Task: estimate the r2SCAN meta-GGA result for Sc8O5N (P4/mmm) (spin-orbit: if heavy).
Answer: logarithmic mean energy of the phonons that couple in r2SCAN, with any correction for spin-orbit coupling 28.2 meV, London penetration depth without defects in r2SCAN, with any correction for spin-orbit coupling 62 nm, coherence length without defects in r2SCAN, with any correction for spin-orbit coupling 35 nm, spread of the superconducting gap over the Fermi surface in r2SCAN, with any correction for spin-orbit coupling 34 %, product of λ and the phonons' mean square energy in r2SCAN, with any correction for spin-orbit coupling 782 meV² and thermodynamic critical field at 0 K 117 mT

Q: What does r2SCAN meta-GGA give for V4Mo2C5 (C2/m) (spin-orbit: if heavy)?
A: The logarithmic mean energy of the phonons that couple in r2SCAN, with any correction for spin-orbit coupling is 34.4 meV, the London penetration depth without defects in r2SCAN, with any correction for spin-orbit coupling is 70 nm, the coherence length without defects in r2SCAN, with any correction for spin-orbit coupling is 167 nm, the spread of the superconducting gap over the Fermi surface in r2SCAN, with any correction for spin-orbit coupling is 52 % and the product of λ and the phonons' mean square energy in r2SCAN, with any correction for spin-orbit coupling is 918 meV².

Q: What does r2SCAN meta-GGA give for Zr8Tc (R-3) (spin-orbit: if heavy)?
A: The logarithmic mean energy of the phonons that couple in r2SCAN, with any correction for spin-orbit coupling is 6.4 meV, the London penetration depth without defects in r2SCAN, with any correction for spin-orbit coupling is 101 nm, the coherence length without defects is 10 nm, the spread of the superconducting gap over the Fermi surface in r2SCAN, with any correction for spin-orbit coupling is 21 % and the product of λ and the phonons' mean square energy in r2SCAN, with any correction for spin-orbit coupling is 209 meV².

Q: What does r2SCAN meta-GGA give for Fe4RuSi5 (Pmma) (spin-orbit: if heavy)?
A: The logarithmic mean energy of the phonons that couple in r2SCAN, with any correction for spin-orbit coupling is 19.3 meV and the product of λ and the phonons' mean square energy in r2SCAN, with any correction for spin-orbit coupling is 56 meV².